Simulation summary

When gamma-P3N5 is calculated with LDA, the calculated smallest direct gap is 3.053 eV.
When monoclinic Sc3Al2BN6 [C2/m] is calculated with PBE (remark: doubtful: it includes the strain energy of another functional's geometry), the ΔHf is -1.17 eV atom⁻¹.
When orthorhombic Co2Ni5 [Immm] (+2% uniaxial strain along [100]) is calculated with PET-OMat-S (machine-learned potential), the energy relative to the unstrained structure is 3.224 meV per atom and the σ_uniaxial (tensile > 0) is 4.591 GPa.
When rhombohedral TiNbSi2 [R-3m] is calculated with PBEsol, the lowest Γ-point phonon frequency excluding acoustic modes (imaginary reported as negative) is 195.6 cm⁻¹.
We ran PBE+U on cubic Eu3Fe6Ga2 [Im-3m] and found that its V/N is 17.4 Å3/atom.
When In4TeSe2S [R3m] (-0.75% biaxial strain in the (0001) plane) is calculated with PBE+D3(BJ), the harmonic mean of the directional hole effective masses is 0.212 m_e, the energy relative to the unstrained structure is 0.793 meV per atom and the average of the two in-plane principal stresses (tension taken as positive) is -0.556 GPa.
When orthorhombic HfZrTi2NbN5 [Imm2] is calculated with r²SCAN, the V/N is 10.8 Å3/atom.
We ran PBE on orthorhombic Ti2N2O [Cmc21] and found that its me* is 0.95 m_e.
When trigonal TiMoN2 [P3m1] is calculated with MACE-MPA-0 (machine-learned potential), the ΔHf is -0.97 eV atom⁻¹.
We ran LDA on trigonal Cd6S3Se2Te [P31m] (+3% uniaxial strain along [1-100], other dimensions held) and found that its energy relative to the unstrained structure is 5.859 meV per atom and its σ_uniaxial (tensile > 0) is 2.292 GPa.
When hexagonal CaGa5 [P-6m2] is calculated with PBEsol (remark: doubtful), the c is 12.72 Å.
We ran MACE-MPA-0 (machine-learned potential) on rhombohedral In5NAs4 [R3m] (remark: without LO-TO splitting) and found that its top zone-centre optical mode is 508 cm⁻¹.
We ran MACE-MPA-0 (machine-learned potential) on cubic Cs2FeCdC6N6 [Fm-3m] and found that its ΔHf is -0.22 eV atom⁻¹.
We ran PBE on monoclinic FeGeO3 [C2/c] (+3% biaxial strain in the (001) plane, other dimensions held) and found that its magnetic moment is 0.80 μB per atom.
We ran PBE+U on monoclinic K2Ni2Ta4O13 [C2/m] and found that its ΔHf is -2.82 eV atom⁻¹.
When orthorhombic YScGaN3 [Imm2] is calculated with MACE-MPA-0 (machine-learned potential) (remark: without LO-TO splitting), the top zone-centre optical mode is 546 cm⁻¹.
When monoclinic Ni2Cu3 [C2/m] (-1% uniaxial strain along [100]) is calculated with MACE-MPA-0 (machine-learned potential), the energy relative to the unstrained structure is 0.822 meV per atom and the σ_uniaxial (tensile > 0) is -2.303 GPa.
We ran SevenNet-l3i5 (machine-learned potential) on orthorhombic KBiNb2O6 [Amm2] and found that its V/N is 13.8 Å3/atom.
We ran PBE on orthorhombic CaCuO2 [Cmcm] (on the lattice of SrCuO2) and found that its electronic density of states near the Fermi level (within about 0.2 eV) is 0.193 states/eV per atom.
We ran RPBE on Fe3CoB4 [Pm] and found that its calculated bandgap energy is 0.00 eV.
We ran r2SCAN+rVV10 on Co3Au3Sn2 [Amm2] and found that its electronic density of states near the Fermi level (within about 0.2 eV) is 0.597 states/eV per atom, its spin polarization P close to the Fermi level is -48.11 % and its largest on-site spin moment is 1.843 Bohr magnetons.
We ran PBE on rhombohedral RbAuC2N2 [R-3] and found that its ΔHf is -0.16 eV atom⁻¹.
We ran PET-OMAD-S (machine-learned potential) on Ag2In [Pmm2] (-1.2% biaxial strain in the (100) plane) and found that its energy relative to the unstrained structure is 1.606 meV per atom and its average of the two in-plane principal stresses (tension taken as positive) is -1.091 GPa.
We ran PBEsol on trigonal CdCu3S2Se2 [P3m1] and found that its electronic density of states near the Fermi level (within about 0.2 eV) is 0.681 states/eV per atom.